Calculated properties

Within EAM (force field), MoSi2-type Au₂Al (remark: without LO-TO splitting) is found to have a top zone-centre optical mode of 225 cm^-1.

hexagonal InGaSe₃ [P6₃/mmc] was studied in DFT (PBEsol) (remark: without LO-TO splitting), where its top zone-centre optical mode equals 260 cm^-1.

Within DFT (PBEsol), orthorhombic Hf₂RuN [Immm] (remark: without LO-TO splitting) is found to have a top zone-centre optical mode of 677 cm^-1.

tetragonal AgHg₂InS₄ [I4̄2m] was studied in SOGGA (remark: without LO-TO splitting), where its top zone-centre optical mode equals 301 cm^-1.